When an interstitial nickel atom (Niᵢ) in wurtzite gallium(III) nitride (charge +1, spin 1/2, about Cs symmetry, nucleus: Ni with 3 N at 1.92 to 1.98 Å and 6 Ga at 2.31 to 2.46 Å, part of the defect and with the most spin) is calculated with PBEsol on HSE06 geometries (remark: transition-metal guests' couplings missed their lab check; much of the isotropic part may be the PAW potential's error; the orbital term is left out, and may be large), the ⁶¹Ni isotropic hyperfine coupling constant a_iso is 49.8 MHz.